Simulation summary

[SCAN] half-Heusler TiPtGe in F-43m, #216, under an applied pressure of 5 GPa: V/N = 16.7 Å³/atom